Compound	Symmetry	Functional	a [angstrom]	c [angstrom]	ρ$_{calc}$ [g/cm³]	Mean nearest-neighbour (NN) spacing [angstrom]
C2 Si1 Ta1	#156	DFT-PBEsol	3.197	5.514	7.929	1.957